1L-SnS (SnS-type), at -2% strain along the zigzag axis with the other axis held, uniform polarization reversal at fixed lattice, s is the path length over all atoms; r2SCAN+rVV10 (remark: not checked against measurements); energy relative to the start at s = 0.14 Å: 22.1 meV per 4-atom cell; energy relative to the start at s = 0.26 Å: 65.2 meV per 4-atom cell; energy relative to the start at s = 0.41 Å: 95.1 meV per 4-atom cell; energy relative to the start at s = 0.55 Å: 82.0 meV per 4-atom cell; energy relative to the start at s = 0.71 Å: 71.5 meV per 4-atom cell